Computed values

compound & symmetry & functional & remark & ΔEf [eV/atom] \\
\hline
Ca2MnRe3O16 & Cm & GAM & doubtful: it includes the strain energy of another functional's geometry & -1.6 \\